DFT results

At the DFT (LDA) level, an α-In2Se3-type Ga2Te3 monolayer (in a form with both metals fourfold, on the polar form's lattice) (remark: not checked against measurements; rough, as the gap is nearly or fully closed; the gap closes away from the polar form, so it's sensitive to the k-mesh; the polar form is unstable) shows an energy relative to the polar form of -37.76 meV per 5-atom cell.
According to DFT (PBEsol), monolayer α-In2Se3-type AlInTe3 whose planes run Te, Al, Te, In, Te from the bottom (the polar form is the one with its fourfold metal below, in a form with sixfold metals and the middle anion centred (AbCaB), on the polar form's lattice) (remark: not checked against measurements; the gap closes away from the polar form, so it's sensitive to the k-mesh) has an energy relative to the polar form of 134.44 meV per 5-atom cell.
At the DFT (LDA) level, an α-In2Se3-type monolayer of Al2S2Se (S-Al-S-Al-Se from the bottom) (the polar form is the one with its fourfold metal below, in a form with sixfold metals and the middle anion off-centre, on its own relaxed lattice) (remark: not checked against measurements) shows an energy relative to the polar form of 47.55 meV per 5-atom cell.
According to DFT (r2SCAN), an α-In2Se3-type In2SeTe2 monolayer ordered Se-In-Te-In-Te upward (the polar form is the one with its fourfold metal below, in a form with the polarity reversed, on its own relaxed lattice) (remark: not checked against measurements; rough, as the gap is nearly or fully closed) has an energy relative to the polar form of 10.60 meV per 5-atom cell.
At the DFT (PBEsol) level, an α-In2Se3-type Ga2Se3 monolayer (at +2% biaxial strain, in a form with both metals fourfold, on the polar form's lattice) (remark: not checked against measurements) shows an energy relative to the polar form of 52.40 meV per 5-atom cell.
According to DFT (LDA), monolayer α-In2Se3-type Al2Se2Te whose planes run Se, Al, Se, Al, Te from the bottom (the polar form is the one with its fourfold metal below, in a form that is polar, but stacked as AbBaC, on the polar form's lattice) (remark: not checked against measurements; the gap closes away from the polar form, so it's sensitive to the k-mesh) has an energy relative to the polar form of 10.61 meV per 5-atom cell.
At the DFT (r2SCAN) level, 1L Ga2S2Se (α-In2Se3 prototype, bottom→top S-Ga-Se-Ga-S) (in a form that is polar, but stacked as AbBaC, on the polar form's lattice) (remark: not checked against measurements) shows an energy relative to the polar form of -0.03 meV per 5-atom cell.
According to r2SCAN+rVV10, monolayer α-In2Se3-type AlInSe3 whose planes run Se, Al, Se, In, Se from the bottom (the polar form is the one with its fourfold metal below, in a form with the polarity reversed, on its own relaxed lattice) (remark: not checked against measurements) has an energy relative to the polar form of 171.83 meV per 5-atom cell.
According to DFT (LDA), an α-In2Se3-type In2Te3 monolayer (in a form with sixfold metals and the middle anion off-centre, on its own relaxed lattice) (remark: not checked against measurements; the gap closes away from the polar form, so it's sensitive to the k-mesh) has an energy relative to the polar form of -14.13 meV per 5-atom cell.